Calculated properties

r2SCAN on HSE06 geometries run on wurtzite GaN (P63mc), Li on Ga's site next to O on N's site, charge +1, spin 1, about C1 symmetry, nucleus: Ga with 4 N at 1.93 to 1.95 Å, 1.95 Å from the atom with the most spin, the 2nd highest in isotropic coupling's size of 3 such (remark: the isotropic part lacks core polarization; in a test radical the isotropic part was over 25% off the all-electron value) finished: isotropic hyperfine parameter a(⁶⁹Ga) = -49.9 MHz, anisotropic part (A∥ − a_iso)/2 of the ⁶⁹Ga hyperfine interaction = 0.86 MHz
HSE06 ΔSCF on r2SCAN geometries run on a-GaZnO (Ga:Zn = 2:1), Ga atom (neighbours O at 1.90, 1.95, 1.95 and 2.01 Å; H at 1.59 Å; nearest metal Ga at 2.92 Å; 1.59 Å from the defect) at interstitial H (charge -1; as H on metal; nearest metals Ga at 1.6 Å, Zn at 2.5 Å, Zn at 3.0 Å, Zn at 3.1 Å and Zn at 3.2 Å) (remark: not checked against measurements; a learned potential made the glass; usually not the lowest form at this charge; without the cell's charged background, about 0.2 eV higher per unit of positive charge) finished: Ga 2p chemical shift in binding energy, referenced to the average of all Ga sites in the defect-free film = -0.85 eV
HSE06 on r2SCAN geometries run on molybdenum sulfide (MoS2), S primary knock-on atom (PKA), 2H phase, Mo coordination 3, 150 atoms, 0 K, r2SCAN+rVV10 a and c, recoil ~3° from the direction opposite one bond, 98° from the nearest bond, polar angle 133° from c, impact parameter 0.2 Å relative to the S atom 4.8 Å ahead, one trajectory, recoil energy 9.09 eV (remark: not checked against measurements) finished: stored energy of the relaxed damage = 6.06 eV
r2SCAN with half a core hole run on non-crystalline In–Ga–Zn oxide with [In]:[Ga]:[Zn] = 10:1:1, O atom (neighbours Ga at 1.80 Å (which has 4 O), In at 2.07 Å (6 O), In at 2.10 Å (6 O)), no defects, quench #6, broadening = 1 eV, energy calibrated to expt. ZnO peak (remark: not checked against measurements; a learned potential made the glass) finished: O K-edge absorption intensity at the top of peak 1 of 5 (as a cross section) = 1.16 Mb, absolute height of the 2nd of 5 peaks in the oxygen K-edge absorption spectrum = 0.96 Mb, O K-edge XAS peak height (absolute cross section, 3rd of 5 peaks) = 0.91 Mb, O K-edge absorption cross section at the 4th of 5 peaks = 0.84 Mb, O K-edge absorption cross section at the 5th of 5 peaks = 0.41 Mb
r2SCAN ΔSCF on r2SCAN+rVV10 geometries run on bare, unpassivated (110) In0.5Ga0.5As, C atom (bonded to H, N and C; one of 2 alike) of intact adsorbed pyridine, adsorbed at an areal density of 0.69/nm² (remark: its lab check passed, but had no case like this; the alloy is an ordered stand-in; less sure, as electrons probably drifted into a level that the hole pulls down) finished: C 1s core ionization energy (relative to the vacuum level of the surface with no adsorbate, calibrated using one experimental peak) = 290.89 eV
rev-vdW-DF2 run on Si3H8(ads) → SiH3SiH2SiH2(ads) + H(ads) on Si-terminated CoSi2(111), CH2CHCH2-precovered at 6.3 nm⁻², surface cell area 1.12 nm² (remark: not checked against measurements; the surface itself rearranges; the layer rearranges into a higher form than its reference, and a lower one may exist; an adsorbed state may be short-lived; the search may have missed a lower arrangement of the layer) finished: ΔE_rxn (species adsorbed separately) = 1.01 eV
r2SCAN on HSE06 geometries run on monoclinic HfO2 (P21/c), S on O's site next to interstitial H, charge 0, spin 1/2, on the O site with 3 Hf at a mean 2.08 Å, about C1 symmetry, nucleus: Hf with 1 H at 1.98 Å, 6 O at 2.05 to 2.39 Å and 1 S at 2.39 Å, 1.98 Å from the atom with the most spin (remark: this charge is never the stable one) finished: spin-up minus spin-down electron count in the atom's Voronoi cell = 0.104 electrons
r²SCAN run on Hf0.5Zr0.5O2:Y,V (9.38 and 9.38 cat%, respectively) in the monoclinic P21/c phase, fully relaxed Hf13Zr13Y3V3O64 supercell, one special quasi-random structure (remark: not checked against measurements; the polar phase is strongly distorted) finished: energy referenced to the polar Pca21 structure = -19.2 meV per formula unit
PBEsol ΔSCF on r2SCAN+rVV10 geometries run on bare rutile TiO2(110), Cl atom (bonded to Ti of the surface) of the adsorbed product of the step TiCl4 → TiCl3* + Cl*, coverage 0.87 per nm² (remark: its lab check passed, but had no case like this; the product may have lower forms) finished: Cl 2p3/2 core ionization energy (relative to the vacuum level of the surface with no adsorbate, calibrated using one experimental peak) = 203.92 eV
GGA-PBEsol run on hydroxylated monoclinic ZrO2(001), with 7.5 bridging OH per nm², band of the O-H stretch of hydrogen-bonded OH bonded to two Zr (the higher in wavenumber of 2 such; one mode per cell) at the reacting site after the step O-H* + MoO2Cl2 → O-MoO2Cl* + HCl, 1.1 nm² cell (remark: such values missed their lab check in r2SCAN+rVV10; the product may have lower forms) finished: ν̃_harm = 3150 cm-1
r2SCAN+rVV10 on r2SCAN geometries run on one excess Rh atom in hydrogenated a-Si with 10% H, charge +1, Fermi level at the gap centre, ⟨lowest-energy site⟩ averaged over the simulation cells (remark: not checked against measurements; a learned potential made the glass; the glass settled further in some cells) finished: E_sol vs. bulk Rh = -1.38 eV, dissolution energy with respect to a free Rh atom = -7.17 eV
r²SCAN run on HfB2 (P6/mmm), Li on Hf's site (remark: not checked against measurements; may not be converged with the cell's size) finished: heat of solution of lithium (references: bulk Li and bulk Hf) = 2.56 eV
r2SCAN with HSE06 band edges run on Al8SbAs7 (F-43m), Sn on As's site, an ordered alloy, on the 24g site with 4 Al neighbours at a mean 2.47 Å (remark: a further charge may be stable; this method missed its lab check) finished: highest thermodynamically stable charge state = 0.00 e, lowest stable charge state = -1 e
r²SCAN run on Si2N2O (Cmc21), interstitial Cr, in the lowest form on its migration path (remark: a rival form or path lies close; the supercell may bias an open shell's anisotropy; not checked against measurements) finished: minimum eigenvalue of the elastic dipole tensor P(q = +2), electron chemical potential at the VBM (positive for a defect that expands the host) = -11.8 eV, elastic dipole P_mid (intermediate eigenvalue, positive for outward expansion of the crystal), charge +2, E_F = VBM = -6.6 eV, most positive principal value of the elastic dipole tensor for charge state +2, Fermi level pinned at the VBM (positive for an expansive defect) = -2.7 eV
PBEsol ΔSCF on r2SCAN+rVV10 geometries run on bare cubic TaN(100), distorted, C atom (bonded to 3 H and N; one of 4 alike) of intact adsorbed Hf(NEtMe)4, coverage 0.65 per nm² (remark: its lab check passed, but had no case like this; the thin slab distorts; the surface is metastable, as it has a lower form; the slab is probably too thin, so it may be 0.4 eV off; the hole is probably overscreened in this small cell) finished: C 1s BE (vs. E_F, one-point calibration to experiment) = 286.05 eV
harmonic transition-state theory on rev-vdW-DF2 run on the reaction CHOH* → HCO* + H* on Al-terminated Ni2Al3(10-11) (remark: this method missed its lab check on barriers) finished: log10 k_fwd (s⁻¹) at 200 °C = 7.5, log10 k_fwd (s⁻¹) at 300 °C = 8.5, log10 k_fwd (s⁻¹) at 400 °C = 9.1, log₁₀(k_−1/s⁻¹), reverse step, per site with θ = 1 for each reacting adsorbate, T = 300 °C = -5.9
r2SCAN-D4//ωB97X-D3(BJ) run on product complex of the gas-phase ligand exchange Nb((CH3)3CN)(N(CH3)2)3 + BCl3 → Nb((CH3)3CN)(N(CH3)2)2Cl + BCl2N(CH3)2, singlet spin state (remark: not checked against measurements) finished: ΔH_298 with respect to the isolated reactants = -260.9 kJ/mol
ωB97M-V//ωB97X-D3(BJ) run on gas-phase abstraction Ti(N(CH3)2)2Cl2 + H → Ti(CH3NCH2)(N(CH3)2)Cl2 + H2 (remark: this method missed its lab check on transition metals' reaction enthalpies) finished: reaction enthalpy ΔH_r (298 K) = -125.1 kJ/mol, Gibbs free energy of reaction at 100 °C and 1 bar = -134.0 kJ/mol, Gibbs free energy of reaction at 200 °C and 1 bar = -136.0 kJ/mol, Gibbs free energy of reaction at 300 °C and 1 bar = -137.9 kJ/mol, Gibbs free energy of reaction at 400 °C and 1 bar = -139.7 kJ/mol
r²SCAN run on rhodium silicide (RhSi) (Pnma, no. 62), Au diffusing by the vacancy mechanism, substitutional on the Rh site, paired with a Rh vacancy, b < a < c setting finished: QTAIM (Bader) net atomic charge of Au at the saddle point = -0.91 e, m_Au at the TS = 0 μ_B, V_rel (saddle point) = 7.0 Å^3, minimum Au-Si distance at the transition state = 2.46 Å, minimum Au-Rh distance at the transition state = 2.92 Å
r²SCAN run on gallium arsenide (GaAs) (F-43m, no. 216), Mn_Ga at the perfect screw dislocation, Burgers vector 1/2⟨110⟩, line along ⟨110⟩, core structure: glide set, reconstructed with a double period, one defect per 16.0 Å of line finished: shortest interatomic distance from Mn in the bulk crystal (charge state -1) = 2.49 Å, Löwdin charge of Mn in the bulk, charge state -1 = 1.06 e, m_Hirshfeld(Mn) in the bulk, q = -1 = 4.35 μ_B
HSE06 run on hafnium zirconium oxide (HfZrO4) (Pc, no. 7), O monovacancy next to Zr-site La, ordered alloy, lowest-energy configuration for each charge state (remark: not checked against measurements) finished: minimum eigenvalue of the elastic dipole tensor P(q = -1), electron chemical potential at the VBM (positive for a defect that expands the host) = 8.2 eV, elastic dipole P_mid (intermediate eigenvalue, positive for outward expansion of the crystal), charge -1, E_F = VBM = 14.0 eV, most positive principal value of the elastic dipole tensor for charge state -1, Fermi level pinned at the VBM (positive for an expansive defect) = 16.5 eV
RPBE run on single Pt atom adsorbed on the Ni(111) surface at a biaxial tensile strain of 1.5% (remark: the adatom is metastable, as it's lower once it enters or rearranges the surface) finished: adatom–Ni bond length (shortest) at the most stable site = 2.43 Å, adatom height at the lowest-energy site, relative to the outermost atom of the clean surface = 1.92 Å, Bader charge at the preferred adsorption site = -0.41 e, absolute value of the Hirshfeld-projected spin moment on the adatom, most stable site = 0.40 μ_B
r2SCAN with HSE06 band edges run on zinc-blende ZnS (F-43m), interstitial O, with the pure elements as reservoirs (remark: a lower state may be missing; not checked against measurements) finished: formation energy (E_F = E_g/2) = 0.31 eV, stable charge state q at midgap E_F = 0.00 e
HISS run on oxygen vacancy (V_O) close to the interface between amorphous Al2O3 and amorphous SiO2, 0.5 Å deep in a-SiO2, measured from interface 1 (remark: one site in one model; shallow levels aren't counted; a lower state of another sort isn't counted) finished: lowest-formation-energy charge state with the Fermi level at the valence band edge of amorphous Al2O3 = 2 e, stable defect charge for the Fermi level at the bottom of the conduction band of amorphous Al2O3 = 0.00 e